Calculated properties

formula, system, functional, remark, energy change on moving the defect from bulk RuAl to the boundary (negative if energetically favourable) [eV]
diffusion of the interstitial O along the coincidence interface of RuAl(110) with Ti(0001), "matched at 10:18 surface cells, rotated by 5.3°, Ti strained by -2.2% and -4.2%", RPBE, the same calculation in r2SCAN missed its lab check; an idealized interface; the defect probably lies lower away from the interface, -2.86